According to ωB97M-V//r2SCAN+rVV10, the reaction Mg* + F* + HCl(g) → MgCl* + HF(g) at a top Mg atom (originally bonded to 3 O and 3 F) on fluorinated MgO(111), with 13.1 F per nm² (A = 1.22 nm² per surface cell) (remark: not checked against measurements) has a reaction energy for uptake of the ligand of 0.66 eV.
According to DFT (r2SCAN), an In atom (bonded to 6 O; 3.32 Å from the defect) at an O vacancy holding one H (charge -1; as H on metal; the missing O was bonded to 1 In and 3 Zn; nearest metals In at 1.7 Å, Zn at 1.9 Å, Zn at 2.0 Å, Zn at 2.2 Å and Zn at 3.1 Å) in indium zinc oxide (amorphous, 1 In per 3 Zn) (remark: not checked against measurements; a learned potential made the glass; it may ionize in a larger cell; metals trap two of the electrons, and in HSE06 such forms are almost never as stable as charge +1; without the cell's charged background, about 0.2 eV higher per unit of positive charge; with the core hole its sign may differ) has an initial-state contribution to the In 1s binding energy shift from the average over In atoms in the defect-free film of 0.45 eV and an initial-state contribution to the In 1s binding energy shift, referenced to the same atom with no defect present of 0.10 eV.
At the r2SCAN-D4/SMD//B3LYP-D4 level, hydrolytic cleavage of the silicon–oxygen bond of the SiO2 model compound Si(OH)2F-OSi(OH)3 by H2O in an aqueous medium (associative pathway in pure water, 2 extra explicit H2O) (remark: this method missed its lab check; in ωB97M-V/SMD it lies below a neighboring minimum, so is no barrier from that side) shows a ΔG of TS2 vs. separated reactants (H transfer, 25 °C) of 37.5 kJ mol⁻¹ and a G_rel of the 3rd TS (H transfer, T = 25 °C, zero at separated reactants) of 42.5 kJ mol⁻¹.
According to B2GP-PLYP-D3(BJ)//ωB97X-D3(BJ), the gas-phase dissociative ionization e⁻ + Mg(tBu)2 → Mg(tBu) + tBu⁺ + 2 e⁻ (remark: not checked against measurements) has a thermochemical threshold Eth(0 K) of 8.61 eV.
At the HSE06 ΔSCF on r2SCAN+rVV10 geometries level, a C atom (in a molecule with no bond to the surface; bonded to 3 H and Si; one of 3 alike) of intact adsorbed SiMe3(NEt2) on hydroxylated α-Al2O3(0001), with 15.3 bridging OH per nm² (coverage 0.73 per nm²) (remark: its lab check passed, but had no case like this) shows a binding energy Eb of the carbon 1s level with respect to the vacuum level of the surface without adsorbates (calibrated to one measured line) of 289.00 eV.
According to HISS, nitrogen on the oxygen site with added fluorine near the interface of a-Al2O3 on a-InGaZnO4 (depth in a-InGaZnO4 = 2.5 Å, relative to interface 1) (remark: one site in one model; a metastable level in HSE06; the glass itself may hold the carrier; includes a wider rearrangement of the stack; an unsure charge correction; the same calculation in HSE06 missed its lab check) has a defect level (+4/+3) above EV of a-InGaZnO4 of 3.28 eV.
According to RPBE//r2SCAN+rVV10, the etch step Cl2(g) → Cl (on 1 O) + Cl (on 1 Zn) (Cl2 breaking its Cl-Cl bond) on pristine amorphous InGaZnO4 (1.16 nm² slab model) (remark: not checked against measurements; one patch of a glass that a learned potential made; the molecule's bond ends only stretched, and its full parting wasn't followed) has a reaction energy from separated reactants to product of -0.36 eV.
At the HISS level, the complex formed by a substitutional Zn dopant and interstitial Cr in diamond cubic silicon (spin-polarized, total moment 4 μB at charge state 0 and 5 μB at charge state -1) (remark: such values missed their lab check) shows a photoluminescence linewidth at 0 K for recombination of a conduction-band electron with the defect in charge state 0 of 0.10 eV.
At the CCSD(T)//ωB97X-D3(BJ) level, the gas-phase dissociative electron attachment e⁻ + AlBr3(PMe3) → AlBr2(PMe3) + Br⁻ (remark: not checked against measurements) shows a thermochemical threshold Eth(0 K) of 1.26 eV.
According to HISS, interstitial H near the interface of SiO2 on the polar faces of GaN (1.2 Å into the GaN from interface 1, the Ga face, (0001), of GaN against SiO2, bonded to 1 N at charge +1, bonded to 1 Ga at charge -1, Fermi level at the VBM of GaN, against H2 molecules) (remark: one site in one model; its depth differs with its charge; not checked against measurements) has an E_form(q = -1) of 2.85 eV.
At the r2SCAN+rVV10//rev-vdW-DF2 level, the reaction chd* → cyclo[CH2CHCHCHCHCH]* + H* on Mo(110) precovered with 2.3 acac per nm² (1.75 nm² cell, acac: acetylacetonate, chd: 1,3-cyclohexadiene) (remark: the same calculation in rev-vdW-DF2 missed its lab check on clean surfaces' barriers; the layer has a lower arrangement that the search missed; any barrier to entering the layer is left out) shows an ETS relative to the gas-phase reactant of -1.61 eV.
According to r2SCAN on r2SCAN+rVV10 geometries, a C atom (bonded to 3 H and Al) of intact adsorbed AlMeCl2 on bare CoSi2(111), ending in a Si-Co-Si trilayer (coverage 0.91 per nm²) (remark: at best metastable, as a reacted form is lower) has a Bader charge on C in the ground state of -0.73 e, an atoms-in-molecules (AIM) charge on C with the core vacancy present and its charge counted of -1.37 e and a core-hole-induced increase in the adsorbate's Bader electron count (overestimates CT) of 0.45.
According to RPBE, Pt on Ta's site in rock-salt TaC in Fm-3m (remark: not checked against measurements) has an elastic dipole P, with Pij = P δij (positive for expansion of the host) of 2.6 eV.
According to DD-RSH-CAM, a La atom occupying a Ga lattice site in ordered Ga0.25Al0.75P in P-43m, cubic (atomically ordered alloy) (remark: this charge state isn't settled) has a shortest La–P bond length, q = +1 of 2.72 angstrom, a La displacement from the ideal lattice site, charge state +1 of 0.54 angstrom, a shortest La–P bond length, q = 0 of 2.75 angstrom and a La displacement from the ideal lattice site, charge state 0 of 0.10 angstrom.
At the ωB97M-V//ωB97X-D3(BJ) level, the gas-phase oxidative addition Rh(CH2CHCH2)(CO)2 + HF → RhH(CH2CHCH2)F(CO)2 (remark: this method missed its lab check on transition metals' reaction enthalpies; the path may end in a higher isomer of the product) shows an enthalpy of reaction at 298 K of 41.6 kJ mol⁻¹, a Gibbs free energy change for the reaction at 100 °C and 1 bar of 97.2 kJ mol⁻¹, a Gibbs free energy change for the reaction at 200 °C and 1 bar of 112.2 kJ mol⁻¹, a Gibbs free energy change for the reaction at 300 °C and 1 bar of 127.1 kJ mol⁻¹ and a Gibbs free energy change for the reaction at 400 °C and 1 bar of 142.0 kJ mol⁻¹.
According to ωB97M-V/SMD//B3LYP-D4, the intermediate in the aqueous cleavage of the Si-C bond of Si(OH)3-CH3 (a cluster model of a low-k organosilicate) by HF (2 further explicit waters, etchant at 1 mol/L, associative path; at this point: adduct) has a Wiberg bond order between the central Si and the leaving C of 0.76, an IAO charge on the central Si atom of 1.83 e, a charge of the departing C atom in the intrinsic atomic orbital basis of -0.93 e and a Si-F Wiberg bond order (new bond) of 0.45.
According to DFT (r2SCAN), an O atom (bonded to 2 In and 1 Ga; 3.26 Å from the defect) at an O vacancy holding one H (charge -1; as H on metal; the missing O was bonded to 1 In and 2 Zn; nearest metals Zn at 1.8 Å, Zn at 2.0 Å, In at 2.1 Å, In at 3.3 Å and Ga at 3.4 Å) in amorphous mixed oxide of indium, gallium and zinc in the atomic proportions 3:1:2 (remark: not checked against measurements; a learned potential made the glass; it may ionize in a larger cell; metals trap two of the electrons, and in HSE06 such forms are almost never as stable as charge +1; without the cell's charged background, about 0.2 eV higher per unit of positive charge; with the core hole its sign may differ) has an initial-state contribution to the O 1s binding energy shift from the average over O atoms in the defect-free film of 0.05 eV and an initial-state contribution to the O 1s binding energy shift, referenced to the same atom with no defect present of -0.05 eV.
At the LC-ωPBE-D3(BJ)/SMD//B3LYP-D4 level, the breaking of the Si–N bond by an aqueous H2PO4⁻ ion in a Si(OSiH3)(NH2)2-NHSiH3 cluster representing silicon oxynitride (with 3 extra explicit water molecules and 1 M etchant, via an associative route) (remark: this method missed its lab check) shows a ΔG of the product complex vs. separated reactants (25 °C) of -27.7 kJ mol⁻¹.
At the ωB97X-D3(BJ) level, the oxidative addition reaction RhH(PF3)3 + H2O → RhH2(OH)(PF3)3 in the gas phase shows a singlet TS entropy relative to isolated reactants (T = 298 K, p = 1 bar) of -149.6 J/(mol K) and a ZPVE term in the enthalpy barrier for the singlet channel with respect to infinitely separated reactants of -0.8 kJ mol⁻¹.
According to LAK on r2SCAN geometries, an O atom (bonded to 2 In and 2 Ga; 3.36 Å from the defect) at interstitial H (charge -1; as H on metal; nearest metals Ga at 1.5 Å, In at 2.3 Å, Ga at 2.3 Å, Ga at 3.5 Å and Ga at 3.5 Å) in indium gallium oxide (amorphous, 1 In per 5 Ga) (remark: such values missed their lab check; a learned potential made the glass; usually not the lowest form at this charge; includes a lasting rearrangement of the glass) has a ¹⁷O quadrupolar coupling constant C_Q of 2.23 MHz.
According to hybrid DFT (HSE06), interstitial H next to interstitial H in alpha-quartz GeO2 in P3121 (charge +1, spin 1/2, about C1 symmetry, nucleus: O with 2 Ge at 1.75 to 1.79 Å, 1.79 Å from the atom with the most spin) (remark: this charge is never the stable one) has an isotropic hyperfine interaction with the oxygen-17 nucleus of -61.2 MHz, an anisotropic part b of the ¹⁷O hyperfine interaction (A∥ = a_iso + 2b) of -33.2 MHz, a ¹⁷O quadrupole coupling constant of 6.41 MHz, a ηQ of 0.84, an integrated spin magnetization in the atom's Voronoi volume of 0.187 electrons and an integrated s spin density inside the atomic PAW sphere of 0.008 electrons.
At the DD-r2SCAN level, interstitial H in sphalerite-type cadmium telluride (spin-polarized, total moment 1 μB at charge state 0 and 0 μB at charge state -1) (remark: one charge is never the lowest (negative U); one vibration describes it poorly; such barriers missed their lab check, and real ones can be far lower) shows an Eb,n (classical, CC diagram, q = 0 before capture) of 0.60 eV.
At the optB88-vdW//rev-vdW-DF2 level, Al(hfac)(CH3)2 adsorbed on Rh(100) (hfac: hexafluoroacetylacetonate) (remark: the same calculation in rev-vdW-DF2 missed its lab check) shows a surface binding energy of the adsorbate, Eb (negative if bound) of -2.67 eV and a reaction energy of formation from solid aluminum and the gases CH4, H2O, HF and H2 of 6.00 eV.
According to RPBE//rev-vdW-DF2, CH3N* → CH3* + N* on Pt(111) has an ETS − EIS, with the adsorbed reactant as initial state of 1.82 eV.
According to optB86b-vdW on r2SCAN geometries, interstitial vanadium diffusion in ditungsten carbide (W2C) in P-31m, trigonal (remark: not checked against measurements) has a migration barrier within the (001) plane of 1.20 eV, a 3D migration barrier of 2.11 eV and a solution energy at the highest saddle point, relative to bulk V of 4.93 eV.
At the dielectric-dependent r2SCAN hybrid on r2SCAN geometries level, Ge_C at the 60° perfect dislocation in carbon (C) in Fd-3m, cubic (Burgers vector 1/2⟨110⟩, line along ⟨110⟩, glide plane (111), core structure: glide set, with a 5/7 ring and its core atoms paired along the line, one defect per 10.1 Å of line) (remark: the same calculation in r2SCAN missed its lab check in Si) shows a dislocation binding energy of the defect with charge 0, positive if attractive of 5.02 eV.
At the transition-state theory on r2SCAN+rVV10 level, the reaction Si-F + H2S → Si-SH + HF of one molecule with one Si-F bond in fluorinated silicate glass (SiOF) containing 7 at.% F (Si36F8O68 cell) (at one 1.58 Å bond picked for a low transition state and for a low product, with the attacked Si bonded to 1 F and 3 O, and the leaving F to 1 Si) (remark: not checked against measurements; the glass is a bond-switching model; no tunnelling or back reaction) shows a log10 of the frequency factor in s⁻¹ at 900 °C, zero-point term included of 11.1.
At the PBE0-D3(BJ)/SMD//B3LYP-D4 level, the aqueous cleavage of the Si-Si bond of Si(OSiH3)2(SiH3)-SiH3 (a cluster model of silicon under its native oxide) by F⁻ (with 3 extra explicit water molecules and 1 M etchant, via an associative route) (remark: this method missed its lab check) shows a Gibbs energy of the third activated complex (Si-O bond forming) minus the summed Gibbs energies of the individual reactants at 25 °C of 70.7 kJ mol⁻¹ and a G_rel of intermediate 3 (bond cleaved, new substituent on the central atom, 25 °C, zero at isolated reactants) of 66.8 kJ mol⁻¹.
According to DFT (PBEsol), the band of the O-H stretch of hydrogen-bonded OH bonded to Si (the lower in wavenumber of 2 such; one mode per cell) at the reacting site after the step O-H* + Hf(NMe2)4 → O-Hf(NMe2)3* + HNMe2 on β-Si3N4(0001) functionalized with OH at 6.0/nm² and NH at 6.0/nm² (A_cell = 1.5 nm²) (remark: not checked against measurements; the product may have lower forms; rough, from few k-points) has an IR intensity per cell summed over both in-plane directions of 1600 km/mol.
At the r2SCAN+rVV10 level, a 6-atom Co cluster on bare monoclinic WO3(001) (unreacted with the surface) (remark: this method missed its lab check; may include a change of the surface itself; an atom lies within the surface; the flat form isn't level) shows a relative energy of the upright or heaped isomer with respect to the flat-lying isomer of -0.11 eV.
According to DFT (r2SCAN), an O vacancy with added S near the interface of amorphous HfO2 on amorphous In2O3 (2.0 Å into the amorphous HfO2 from interface 1) (remark: one site in one model; a lower state of another sort isn't counted; a lower structure may be missing; includes a wider rearrangement of the stack; not checked against measurements) has a passivation energy referenced to crystalline orthorhombic S8, negative when exothermic, with EF at mid-gap of amorphous In2O3 of -2.07 eV and a ΔE for passivation by H2S with H2 released, negative if exothermic, EF at mid-gap of a-In2O3 of -1.79 eV.
According to DFT (r2SCAN), a Ga atom (with a share of the trapped electrons; neighbours O at 1.87, 1.88 and 1.93 Å; nearest metal Zn at 2.46 Å; 1.42 Å from the defect) at an O vacancy (charge 0; the missing O was bonded to 1 In, 1 Ga and 1 Zn; nearest metals Ga at 1.4 Å, Zn at 1.6 Å, In at 2.1 Å, Zn at 3.3 Å and Zn at 3.4 Å) in amorphous In-Ga-Zn oxide (In:Ga:Zn = 5:1:3) (remark: such values missed their lab check; a learned potential made the glass) has a ⁷¹Ga quadrupolar coupling constant C_Q of 15.9 MHz and an asymmetry parameter η of the electric field gradient tensor of 0.69.